barium metavanadate (#60) by r2SCAN meta-GGA => calculated density 4.62 g cm⁻³, energy above the lowest-energy combination of other phases 51 meV per atom, cohesion energy 5.95 eV atom⁻¹
BaSrPtZn (Amm2) by r2SCAN meta-GGA => E_f -0.59 eV atom⁻¹
CuHg₂BS₄ (#82) by r2SCAN+rVV10 => calculated density 6.61 g cm⁻³, energy above the lowest-energy combination of other phases 33 meV per atom, cohesion energy 3.35 eV atom⁻¹
LiNb₂O₅ (lithium niobium oxide) (#9), (100)-oriented surface by r2SCAN meta-GGA => γ_surf 0.71 J/m^2